DFT results

Mg5CdZn2O8 (space group P4/mmm)
functional: LMBJ
hole mass (harmonic mean over directions): 0.727 m_e

ordered AlAs0.4Sb0.6 (space group Imm2, #44)
functional: PBEsol
hole mass (harmonic mean over directions): 0.298 m_e
shear modulus (Hill average): 32.45 GPa
Young's modulus (Hill average): 82.41 GPa
Poisson's ratio (Hill average): 0.270
Vickers hardness (empirical estimate): 4.900 GPa